DFT results

Within r²SCAN+U, Cu3ZnCo4O12 (space group Im-3) is found to have a mean atoms-in-molecules (AIM) charge on Cu of 1.31 e, a mean atoms-in-molecules (AIM) charge on Zn of 1.42 e, a mean atoms-in-molecules (AIM) charge on Co of 1.60 e and a mean atoms-in-molecules (AIM) charge on O of -0.98 e.
Within DFT-r2SCAN, NiRu2Al3 (space group P4/mmm) is found to have a magnitude of the Ru quadrupole coupling constant of 11.2 MHz and a highest NQR transition frequency for Ru of 3.37 MHz.
Within r²SCAN+rVV10 shifted to the HSE06 gap, Rb2KBP2 (space group C2/c) is found to have a long-wavelength limit of the optical refractive index n_∞ of 2.14, a high-frequency dielectric constant of 4.57, an index of refraction n for 589 nm light of 2.37, a long-wavelength birefringence of 0.592, a Δn at 589 nm of 0.933 and a direct absorption edge (α = 1 μm⁻¹) of 2.69 eV.
GdFeCoSi2 (space group I-4m2) was studied in DFT-r2SCAN, where its g(E_F) equals 0.44 per eV per atom.
Within r²SCAN+rVV10, Sr2SnSb4 (space group P-4m2) is found to have a formation energy of -0.6 eV per atom.
Within r²SCAN with spin–orbit coupling, TeO2 (space group P-1) is found to have a valence-band spin splitting of 0.00 meV, a spin-splitting parameter α of the valence band of 0.00 eV Å, a CB spin splitting of 0.00 meV and a spin-splitting coefficient α_CB of 0.00 eV Å.
BaNiSi (space group Pnma) was studied in DFT-r2SCAN, where its interband imaginary permittivity ε″ at 0.5 eV equals 43, its interband imaginary permittivity ε″ at 0.75 eV equals 49, its interband imaginary permittivity ε″ at 1 eV equals 31, its interband imaginary permittivity ε″ at 1.25 eV equals 15, its interband imaginary permittivity ε″ at 1.5 eV equals 11 and its interband imaginary permittivity ε″ at 2 eV equals 9.4.
Within DFT-r2SCAN, La2Ni3Al9 (space group C2/c) is found to have a ρλ along the worst axis of 47.3 ×10⁻¹⁶ Ω m².
Sr3Cu2Ga4 (space group C2/m) was studied in DFT-r2SCAN, where its Sr 4d contribution to N(E_F) in states per eV per Sr atom equals 0.33, its Cu 3d contribution to N(E_F) in states per eV per Cu atom equals 0.097, its Ga 4s contribution to N(E_F) in states per eV per Ga atom equals 0.032 and its Ga 4p contribution to N(E_F) in states per eV per Ga atom equals 0.55.
Ca2InSn2 (space group P4/mbm) was studied in DFT-r2SCAN, where its mean imaginary dielectric constant ε₂ due to interband transitions at wavelengths of 800 to 2500 nm equals 32.
Zr2Rh5Ge (space group Pbam) was studied in DFT-r2SCAN, where its occupation n_4d per Zr atom equals 2.9, its barycentre of the filled part of the Zr 4d band referenced to the Fermi energy equals -3.23 eV, its occupation n_4d per Rh atom equals 8.3, its barycentre of the filled part of the Rh 4d band referenced to the Fermi energy equals -2.74 eV, its occupation n_4s per Ge atom equals 1.3 and its barycentre of the filled part of the Ge 4s band referenced to the Fermi energy equals -9.77 eV.
Rh3Au2In8 (space group Cmmm) was studied in DFT-r2SCAN, where its interband imaginary permittivity ε″ at 0.5 eV equals 78, its interband imaginary permittivity ε″ at 0.75 eV equals 52, its interband imaginary permittivity ε″ at 1 eV equals 37, its interband imaginary permittivity ε″ at 1.25 eV equals 26, its interband imaginary permittivity ε″ at 1.5 eV equals 21 and its interband imaginary permittivity ε″ at 2 eV equals 14.
Tl2BaO2 (space group R-3m) was studied in r²SCAN+rVV10, where its formation energy equals -1.5 eV per atom.
Within DFT-r2SCAN, CaIrAs (space group Cmcm) is found to have a colour parameter L* of 78, a CIE a* of 1, a CIELAB b* of 5 and a C* of 5.
Ba2SrIn2 (space group C2/m) was studied in DFT-r2SCAN, where its elastic modulus c46 equals 3.7 GPa.
ScIrSi2 (space group Pnma) was studied in DFT-r2SCAN, where its Sc 3d contribution to N(E_F) in states per eV per Sc atom equals 0.24, its Ir 5d contribution to N(E_F) in states per eV per Ir atom equals 0.12 and its Si 3p contribution to N(E_F) in states per eV per Si atom equals 0.068.
KBa2UO5 (space group Immm) was studied in r²SCAN+U, where its U-site μ_spin magnitude (incl. SOC) equals 0.85 Bohr magnetons.
Within DFT-r2SCAN, La6Rh3Ag (space group P2_1/m) is found to have a mean atoms-in-molecules (AIM) charge on La of 1.18 e, a mean atoms-in-molecules (AIM) charge on Rh of -1.89 e and a mean atoms-in-molecules (AIM) charge on Ag of -1.40 e.
Within DFT-r2SCAN, La3O4Te (space group P4/mmm) is found to have a plasma frequency ω_p of 2.56 eV, a root-mean-square Fermi velocity of 4.38 ×10⁵ m/s, a ρ_0λ product of 39.9 ×10⁻¹⁶ Ω m², a minimum plasma frequency of 0.15 eV, a largest intraband plasma frequency of 3.14 eV and a ρ × λ (best axis) of 26.6 ×10⁻¹⁶ Ω m².
Within DFT-r2SCAN, SrPdO(PO4) (space group C2/c) is found to have an average volume of strontium atoms by Bader partitioning of 16.1 Å3, an average volume of palladium atoms by Bader partitioning of 15.6 Å3, an average volume of phosphorus atoms by Bader partitioning of 2.9 Å3 and an average volume of oxygen atoms by Bader partitioning of 13.9 Å3.
NiVTe (space group P-3m1) was studied in r²SCAN+rVV10, where its reflectance dip wavelength equals 720 nm and its reflectance R(λ_dip) equals 41 %.
SiO2 (space group C2/m) was studied in r²SCAN with spin–orbit coupling, where its valence-band spin splitting equals 0.00 meV, its spin-splitting parameter α of the valence band equals 0.00 eV Å, its CB spin splitting equals 0.00 meV and its spin-splitting coefficient α_CB equals 0.00 eV Å.
CsKRuO4 (space group P21/m) was studied in DFT-r2SCAN, where its E_above_hull equals 27 meV per atom, its E_coh equals 4.22 eV per atom and its calculated density equals 3.98 g/cc.
Mg2Pd5Si (space group Pbam) was studied in DFT-r2SCAN, where its interband imaginary permittivity ε″ at 0.5 eV equals 28, its interband imaginary permittivity ε″ at 0.75 eV equals 42, its interband imaginary permittivity ε″ at 1 eV equals 59, its interband imaginary permittivity ε″ at 1.25 eV equals 45, its interband imaginary permittivity ε″ at 1.5 eV equals 39 and its interband imaginary permittivity ε″ at 2 eV equals 19.
ordered K0.5Na1.5ZrSe3 (space group C2/m) was studied in r²SCAN+rVV10, where its electron effective mass for density of states calculations equals 1.8 m₀, its 300 K effective density of conduction-band states N_C equals 6.2e+19 cm⁻³, its energy of the next conduction band above the lowest one equals 0.11 eV, its effective mass (holes) equals 1.0 m₀, its density of states effective mass of holes equals 1.4 m₀ and its 300 K effective density of valence-band states N_V equals 4.1e+19 cm⁻³.
Within DFT-r2SCAN, CuAgAuGa (space group F-43m) is found to have a Cu 3d contribution to N(E_F) in states per eV per Cu atom of 0.099, an Ag 4d contribution to N(E_F) in states per eV per Ag atom of 0.057, an Au 5d contribution to N(E_F) in states per eV per Au atom of 0.092, a Ga 4s contribution to N(E_F) in states per eV per Ga atom of 0.12 and a Ga 4p contribution to N(E_F) in states per eV per Ga atom of 0.41.
Within r²SCAN+rVV10 shifted to the HSE06 gap, KLuGeS3 (space group P2_1/m) is found to have a refractive index n for 589 nm light polarised at 21° to the c axis of 2.38, a n(589 nm) at 40° from the a axis of 2.64 and a n (E ∥ b, λ = 589 nm) of 3.30.
Within r²SCAN+U+rVV10, RbNiCrCl6 (space group P312) is found to have a formation energy of -1.5 eV per atom.
Within DFT-r2SCAN, ordered SrZr0.2Ti0.8O3 (space group R-3m) is found to have a mean atoms-in-molecules (AIM) charge on Sr of 1.63 e, a mean atoms-in-molecules (AIM) charge on Zr of 2.62 e, a mean atoms-in-molecules (AIM) charge on Ti of 2.35 e and a mean atoms-in-molecules (AIM) charge on O of -1.34 e.
Within r²SCAN+rVV10, CaReO4I (space group C2/m) is found to have a m_e* of 3.60 m₀.
Ca2Cu17 (space group R-3m) was studied in DFT-r2SCAN, where its smallest copper–copper separation d_min equals 2.39 angstrom and its shortest Ca–Cu distance equals 3.02 angstrom.
Na6Mn2V4O15 (space group P2/c) was studied in r²SCAN+U, where its E_above_hull equals 7 meV per atom and its calculated density equals 3.31 g/cc.